{"compound": "TaVC2", "space_group": "P4/mmm, no. 123", "method": "optB88-vdW", "electronic density of states near the Fermi level (within about 0.2 eV) [states/eV per atom]": 0.519, "mean carrier speed at the Fermi energy [10⁵ m/s]": 5.053}